| compound | space group | functional | elastic Debye temperature [K] |
|---|---|---|---|
| ZnGa₄P₄S | R3m, rhombohedral | PBEsol | 418.4 |